First-principles data

Within PBEsol, Mg3Cd3SSe5 (#8) is found to have a V/N of 26.5 A^3/atom.
Within PBEsol, HgZn4O5 (#87) is found to have a reflectance at 589 nm of 23.87 %, a n at 589 nm of 2.828, a 589 nm extinction coefficient of 0.453, a n at 193 nm of 1.988 and a 193 nm extinction coefficient of 1.040.
Within HSE06, Ga2Sr3As4 (#15) (-0.8% biaxial strain in the (100) plane) is found to have a longest Ga–neighbour distance in the first coordination sphere of 2.539 Å and a lattice strain Δd/d0 of the (100) planes of 0.521 %.
Within r2SCAN, WHfSiGe (#11) is found to have an average of the 7 shortest interatomic distances from the W site of 2.630 Å.